Simulation summary

Q: What does rev-vdW-DF2 give for Be2Cd3Se5 in R3m?
A: The directionally averaged hole effective mass (harmonic mean) is 0.259 mₑ.